Simulation summary

crystal; case; functional; remark; result
amorphous SiO2 slab bearing 4.1 OH per square nanometer of surface; "band of the Si-O stretch of OH bonded to Si (mixed with the motion of the slab's own bonds; the lower in wavenumber of 2 such; one mode per cell) at the reacting site before the step O-H* + O-MoOCl3* → (O)2MoOCl2* + HCl (earlier: MoOCl4 binds at O-H and loses Cl as HCl), cell covering 1.5 square nanometres"; DFT (PBEsol); "not checked against measurements; one small patch, and a learned potential made the glass"; out-of-plane IR intensity per cell 8.6 km/mol
β-Si3N4(0001) with surface densities of 6.0 nm⁻² for NH2 and 6.0 nm⁻² for NH; "band of the antisymmetric N-H stretch of NH2 bonded to Hf (the lower in wavenumber of 2 such; one mode per cell) at the reacting site after the step N-HfCl2(NH2)* + NH3 → N-HfCl(NH2)2* + HCl (earlier: HfCl4 binds at N-H and loses Cl as HCl, then NH3 replaces the grafted group's Cl with NH2, releasing HCl), cell covering 1.5 square nanometres"; rev-vdW-DF2; "not checked against measurements; the product may have lower forms"; out-of-plane IR intensity per cell 0.2 km/mol
hydroxylated alpha-Al2O3 (0001) carrying 15.3 × 10¹⁴ bridging OH/cm²; "band of the Hf-O stretch of O bonded to two Al and Hf (mixed with the Al-O stretch of O bonded to two Al and Hf; one mode per cell) at the reacting site after the step O-H* + HfI4 → O-HfI3* + HI, cell covering 1.4 square nanometres"; r²SCAN+rVV10; "not checked against measurements; the product may have lower forms"; out-of-plane IR intensity per cell 120 km/mol
amorphous InGaZnO4 slab bearing 6.9 OH per square nanometer of surface; band of the torsion of OH bonded to Ga (one mode per cell) at the reacting site after the step O-H* + AlMe3 → O-AlMe2* + CH4, cell covering 1.2 square nanometres; DFT (PBEsol); "not checked against measurements; one small patch, and a learned potential made the glass; the product may have lower forms"; out-of-plane IR intensity per cell 9.7 km/mol
bare Mo(110); band of the umbrella of CH3 bonded to N (2 modes per cell) at the reacting site before the step NMe2* → NMe* + CH3* (earlier: NMe2 is adsorbed alone), 1.1 nm² cell; DFT (PBEsol); not checked against measurements; out-of-plane IR intensity per cell 1.7 km/mol
Si(111):H; band of the Ge-H stretch of GeH bonded to three Si (2 modes per cell) at the reacting site before the step H* + H* → H2(g) (at two neighbouring top atoms (Ge-H and Ge-H)), cell covering 1.2 square nanometres; rev-vdW-DF2; not checked against measurements; out-of-plane IR intensity per cell 46 km/mol
hydroxyl-covered (0001) facet of hexagonal-phase La2O3 (10.0 OH/nm²); band of the O-H stretch of OH bonded to Hf and La (one mode per cell) at the reacting site after the step O-HfCl3* + H2O → O-HfCl2(OH)* + HCl (earlier: HfCl4 binds at O-H and loses Cl as HCl), cell covering 1.2 square nanometres; DFT (PBEsol); "not checked against measurements; one of several forms of this termination; the product may have lower forms; rough, from few k-points"; total in-plane IR intensity per cell (both components added) 33 km/mol